DFT results

Within MACE-MPA-0 (machine-learned potential), Ru₅W in P6̄2m is found to have a bulk modulus of 366 GPa.
NiScLaS₃(010) surface in P2₁/m (7.5 Å film) was studied in HLE16, where its electron affinity equals 5.19 eV.